DFT results

When the reaction of MoO₂BrF with HF to form MoO₂F₂ and HBr in the gas phase is calculated with transition-state theory with Eckart tunneling on PW6B95-D3(BJ)//ωB97X-D3(BJ) (remark: the same calculation in ωB97M-V missed its lab check on rates), the log10 of the rate constant in cm³ molecule⁻¹ s⁻¹ (100 °C, high-pressure limit) is -20.1, the log10 of the rate constant in cm³ molecule⁻¹ s⁻¹ (200 °C, high-pressure limit) is -18.6, the log10 of the rate constant in cm³ molecule⁻¹ s⁻¹ (300 °C, high-pressure limit) is -17.6 and the log10 of the rate constant in cm³ molecule⁻¹ s⁻¹ (400 °C, high-pressure limit) is -16.9.
We ran transition-state theory with Eckart tunneling on PW6B95-D3(BJ)//ωB97X-D3(BJ) on the gas-phase protolysis Ga(C2H5)(OH)2 + H2O → Ga(OH)3 + C2H6 (remark: the same calculation in ωB97M-V missed its lab check on rates) and found that its log10 of the rate constant in cm³ molecule⁻¹ s⁻¹ (100 °C, high-pressure limit) is -23.3, its log10 of the rate constant in cm³ molecule⁻¹ s⁻¹ (200 °C, high-pressure limit) is -21.3, its log10 of the rate constant in cm³ molecule⁻¹ s⁻¹ (300 °C, high-pressure limit) is -19.9 and its log10 of the rate constant in cm³ molecule⁻¹ s⁻¹ (400 °C, high-pressure limit) is -18.9.
When the reaction of HfI₄ with H₂O₂ to form Hf(OOH)I₃ and HI in the gas phase is calculated with transition-state theory with Eckart tunneling on PBE0-D3(BJ)//ωB97X-D3(BJ) (remark: the same calculation in ωB97M-V missed its lab check on rates), the log10 of the rate constant in cm³ molecule⁻¹ s⁻¹ (100 °C, high-pressure limit) is -14.9, the log10 of the rate constant in cm³ molecule⁻¹ s⁻¹ (200 °C, high-pressure limit) is -14.7, the log10 of the rate constant in cm³ molecule⁻¹ s⁻¹ (300 °C, high-pressure limit) is -14.5 and the log10 of the rate constant in cm³ molecule⁻¹ s⁻¹ (400 °C, high-pressure limit) is -14.4.
When the reaction of Al(C₂H₅)₂Cl with HCl to form Al(C₂H₅)Cl₂ and C₂H₆ in the gas phase is calculated with transition-state theory with Eckart tunneling on r2SCAN-D4//ωB97X-D3(BJ) (remark: the same calculation in ωB97M-V missed its lab check on rates), the log10 of the rate constant in cm³ molecule⁻¹ s⁻¹ (100 °C, high-pressure limit) is -11.3, the log10 of the rate constant in cm³ molecule⁻¹ s⁻¹ (200 °C, high-pressure limit) is -11.7, the log10 of the rate constant in cm³ molecule⁻¹ s⁻¹ (300 °C, high-pressure limit) is -11.9 and the log10 of the rate constant in cm³ molecule⁻¹ s⁻¹ (400 °C, high-pressure limit) is -12.1.